r2SCAN+rVV10 gives the ligand transfer F* + SiCl4 → Cl* + SiFCl3, which hands Cl to a top Ga atom (originally bonded to 3 F and 2 O) on fluorinated β-Ga2O3(010), with 11.6 F per nm² (1.37 nm² cell) (remark: not checked against measurements; the surface is metastable, as it has a lower form) a lowest bound-state energy found, referenced to the separated reactants of -1.71 eV.

HSE06-D3(BJ)//r2SCAN+rVV10 predicts that the ligand transfer F* + Zn(CH3)2 → CH3* + ZnF(CH3), which hands CH3 to the added Al atom (originally bonded to 5 F) on α-AlF3(01-12) with an added AlF3 monomer (1.92 nm^2 surface supercell) (remark: not checked against measurements) has a lowest bound-state energy found, referenced to the separated reactants of -1.70 eV and a reaction energy from the most strongly bound state found to the separated products of 2.33 eV.

ωB97M-V//r2SCAN+rVV10 predicts that the ligand transfer F* + SiCl2(CH3)2 → Cl* + SiFCl(CH3)2, which hands Cl to the added Ga atom (originally bonded to 6 F) on GaF3(01-12) with one added GaF3 unit (2.01 nm² cell) (remark: not checked against measurements) has a lowest bound-state energy found, referenced to the separated reactants of -2.13 eV.

HSE06-D3(BJ)//r2SCAN+rVV10 predicts that the ligand transfer F* + HI → I* + HF, which hands I to a top Hf atom (originally bonded to 5 F and 1 O) on a-HfO2 surface, F surface density 6.7 nm⁻² (1.19 nm^2 surface supercell) (remark: not checked against measurements; one patch of a glass that a learned potential made; the surface is metastable, as it has a lower form) has a lowest bound-state energy found, referenced to the separated reactants of -0.96 eV and a reaction energy from the most strongly bound state found to the separated products of 0.94 eV.